DFT results

r2SCAN meta-GGA run on La₃Mg₃Ni₂ (C2/m, monoclinic) finished: plasma frequency = 2.66 eV, rms Fermi velocity = 3.08 ×10⁵ m/s, resistivity times mean free path = 23.4 ×10⁻¹⁶ Ω m², lowest plasma frequency = 2.29 eV, highest plasma frequency = 2.95 eV, resistivity times mean free path along best axis = 19.5 ×10⁻¹⁶ Ω m²
r2SCAN meta-GGA run on Hf6Pt7Al16 (Fm-3m) finished: bulk modulus = 161 GPa
r2SCAN+rVV10 run on Cu₂MgAlTe₄ (I4̄2m, tetragonal) finished: shear modulus = 12.7 GPa, Young's modulus = 35.3 GPa, Poisson ratio = 0.39, density = 5.11 g/cm³, hydrostatic bulk modulus = 52.8 GPa, universal anisotropy index = 0.73
r2SCAN meta-GGA run on Ca₂Mg₃Zn (R3̄m, rhombohedral) finished: interband ε2 (0.5 eV) = 62, interband ε2 (0.75 eV) = 48, interband ε2 (1 eV) = 38, interband ε2 (1.25 eV) = 22, interband ε2 (1.5 eV) = 17, interband ε2 (2 eV) = 5.3
r2SCAN+rVV10 shifted to the HSE06 gap run on Na₂CuSnSe₄ (I4̄, tetragonal) finished: computed onset above band gap = 0.56 eV, onset of direct absorption at 10 per μm = 1.61 eV, direct absorption at 589 nm = 2.5 per μm, efficiency of an ideal solar cell 0.5 μm thick by direct absorption = 17.0 %
r2SCAN meta-GGA run on TiFeRhSi (F4̄3m, cubic) finished: formation energy = -0.71 eV/atom
r2SCAN+U run on cobaltomenite (CoSeO₃·2H₂O) finished: volume = 9.7 Å³/atom
r2SCAN meta-GGA run on SrNi2Sn (R-3m) finished: interband ε2 (3 eV) = 6.4, interband ε2 (5 eV) = 4.1
r2SCAN+rVV10 run on TlLaTiS4 (P21/m) finished: electrons per atom (filled shells, Ti 3d) = 2.7, electrons per atom (filled shells, S 3p) = 4.6, band centre from the valence band top (filled shells, S 3p) = -1.60 eV
r2SCAN+rVV10 run on C12H16Cl2N2O (P-1) finished: hole mass (at 18° from [1−10]) = 12 m_e, hole mass (at 12° from [110]) = 19 m_e
r2SCAN+rVV10 run on CsHoMgCl₆ (P312, trigonal) finished: mean Bader charge (Cs) = 0.90 e, mean Bader charge (Ho) = 2.13 e, mean Bader charge (Mg) = 1.74 e, mean Bader charge (Cl) = -0.80 e
r2SCAN meta-GGA run on CaTiS3 (Pnma) finished: elastic constant (C11) = 159 GPa, elastic constant (C12) = 45.6 GPa, elastic constant (C13) = 61.3 GPa, elastic constant (C22) = 164 GPa, elastic constant (C23) = 42.4 GPa, elastic constant (C33) = 118 GPa